| crystal | space group | case | theory | result |
|---|---|---|---|---|
| barium titanium oxide (Ba3Ti2O6) | I4/mmm | (101) slab, 3.9 Å film | DFT (r2SCAN) | mean distance to the nearest neighbour 2.070 Å; distance between the film's outermost nuclei 2.815 Å; shortest distance between two atoms 1.775 Å |
| Nb2VMo | F-43m | (110) surface, 6.7 Å film | DFT (r2SCAN) | mean distance to the nearest neighbour 2.691 Å; distance between the film's outermost nuclei 4.601 Å; shortest distance between two atoms 2.642 Å |
| Cr3GaC | Cmcm | (110) surface, 10.9 Å film | DFT (PBEsol) | mean distance to the nearest neighbour 2.023 Å; distance between the film's outermost nuclei 9.691 Å; shortest distance between two atoms 1.846 Å |
| ThOI2 | R3m | isolated sheet, 2 layers | r2SCAN+D3(BJ) | mean distance to the nearest neighbour 2.827 Å; height between the outermost atoms 12.97 Å; mean spacing of the layers 8.222 Å |
| intermetallic YPt5Al2 | I4/mmm | (100) slab, 8.1 Å film | DFT (r2SCAN) | mean distance to the nearest neighbour 2.587 Å; distance between the film's outermost nuclei 6.504 Å; shortest distance between two atoms 2.484 Å |
| barium antimonide (Ba5Sb4) | Cmce | (001) slab, 13.5 Å film | hybrid DFT (HSE06) | mean distance to the nearest neighbour 3.321 Å; distance between the film's outermost nuclei 11.61 Å; shortest distance between two atoms 2.854 Å |
| intermetallic SrMgPd2 | R-3m | (11-20) slab, 13.5 Å film | DFT (r2SCAN) | mean distance to the nearest neighbour 2.757 Å; distance between the film's outermost nuclei 11.33 Å; shortest distance between two atoms 2.611 Å |
| NbS2Br2 | C2/m | isolated sheet, 3 layers | HSE06+D3 | mean distance to the nearest neighbour 2.374 Å; height between the outermost atoms 17.42 Å; mean spacing of the layers 6.699 Å |